DFT results

Measurements on AlN (P63mc) find a defect level above the valence band of 510 meV, or 0.51 eV (for Mg, acceptor, approximate value, optical and electrical measurements). With DD-r2SCAN, we obtain for aluminum-site magnesium (Mg_Al) in 2H-aluminium nitride (ground-state configuration in each charge state) (remark: not checked against measurements) a charge-state transition level (0/1-) referenced to the VBM of 1.16 eV, a dε(0/-1)/dP, referenced to the VBM of -3 meV/GPa and a shift per unit pressure of the (0/-1) trap depth measured from the conduction band edge, EC − ET of 47 meV/GPa.
With r2SCAN+rVV10 + SOC, we obtain for a vacancy of Pt beside a vacancy of Se in free-standing monolayer 1T-PtSe2 (remark: such values missed their lab check) a charge-state transition level (1+/0) referenced to the VBM of 0.03 eV, a charge-state transition level (1+/0) under the CBM of 1.36 eV, a vacuum-referenced (+1/0) charge transition level of -5.72 eV, a charge-state transition level (0/1-) referenced to the VBM of 1.11 eV, a charge-state transition level (0/1-) under the CBM of 0.28 eV and a vacuum-referenced (0/-1) charge transition level of -4.64 eV.
Calculations on indium-site palladium (Pd_In) in bixbyite diindium trioxide in Ia-3, #206 (Wyckoff 8a site, 6-fold coordinated by O, mean neighbour distance 2.18 Å) with hybrid DFT (HSE06) (remark: less sure for a partly filled d or f shell; the host's gap may be too narrow) yield a charge-state transition level (1+/0) referenced to the VBM of 2.27 eV and a charge-state transition level (1+/0) under the CBM of 0.34 eV.
With DD-r2SCAN, we obtain for silicon-site platinum (Pt_Si) in 4H-carborundum in P63mc, #186 (h configuration on the Si sublattice, M(q = 0) = 2 μ_B, M(q = -1) = 3 μ_B) (remark: the spin is unsure) a charge-state transition level (0/1-) referenced to the VBM of 1.81 eV and a charge-state transition level (0/1-) under the CBM of 1.70 eV.
With hybrid DFT (HSE06), we obtain for indium-site nickel (Ni_In) in w-indium mononitride (remark: an unsure finite-size correction; less sure for a partly filled d or f shell; a charge may not be stable; this method missed its lab check) a charge-state transition level (3+/0) referenced to the VBM of 0.18 eV and a charge-state transition level (3+/0) under the CBM of 0.50 eV.
Calculations on a selenium–oxygen defect pair (Se_Si–O_i) in diamond cubic elemental silicon (total magnetization (μB): 0 for q = +2, 1 for q = +1) with HISS (remark: this method missed its lab check) yield a charge-state transition level (2+/1+) referenced to the VBM of 0.82 eV and a charge-state transition level (2+/1+) under the CBM of 0.60 eV.
Calculations on oxygen-site arsenic (As_O) in alpha-quartz silicon(IV) oxide in P3221, #154 (total magnetization (μB): 1 for q = 0, 0 for q = -1) with hybrid DFT (HSE06) (remark: a lower state was found) yield a charge-state transition level (0/1-) referenced to the VBM of 5.15 eV and a charge-state transition level (0/1-) under the CBM of 2.67 eV.
With G0W0 from r2SCAN + r2SCAN relaxation energies, we obtain for oxygen-site arsenic (As_O) in cubic dysprosium sesquioxide (remark: an unsure finite-size correction; the host's gap may be too narrow; not converged with the cell's size; not checked against measurements; 4f levels left out) a charge-state transition level (5+/3+) referenced to the VBM of 1.96 eV and a charge-state transition level (3+/1+) referenced to the VBM of 2.20 eV.